DFT results

formula, space group, case, theory, remark, isotropic component of the ¹H hyperfine tensor [MHz], axial component b of the ¹H hyperfine tensor (with A∥ = a + 2b) [MHz], Voronoi atomic spin population ρ [electrons]
aluminum nitride, -, "germanium-on-aluminum substitution paired with a hydrogen interstitial, charge +1, spin 1/2, about Cs symmetry, nucleus: H with 3 Al at 1.93 to 1.99 Å and 3 N at 2.10 to 2.16 Å, part of the defect and with the most spin", r2SCAN on HSE06 geometries, this charge is never the stable one, 1177, -0.82, 0.529
θ-aluminum oxide, C2/m, "gallium-on-aluminum substitution paired with a hydrogen interstitial, charge 0, spin 1/2, on the Al site with 4 O at a mean 1.77 Å, about C1 symmetry, nucleus: H with 1 O at 1.49 Å, part of the defect and with the most spin", DD-PBE0 on HSE06 geometries, this charge is never the stable one, 904, 8.31, 0.524